monoclinic CaBiO2Br (C2/m, #12)
functional: DFT-PBEsol
calculated direct band gap: 2.181 eV

Ca4SbBr5 (C2/m)
functional: DFT-PBEsol
calculated direct band gap: 1.251 eV